| formula | system | functional | remark | lowest segregation energy, referenced to a substitutional site in bulk NiAl (negative values favour segregation) [eV] |
|---|---|---|---|---|
| Ni substituting for Al at the Σ5 (210)[001] symmetric tilt grain boundary in NiAl with the CsCl structure | one antisite atom per 0.73 nm² | RPBE | not checked against measurements | -0.31 |